{"compound": "cubic MgNbCo2", "space_group": "Fm-3m", "method": "HSE06 hybrid DFT", "remark": "doubtful", "volume [Å³/atom]": 14.9}
{"compound": "Mg2Ga2S5", "system": "atomically thin sheet, bilayer, parallel stacking, S over Ga", "method": "HISS", "calculated band gap [eV]": 3.01}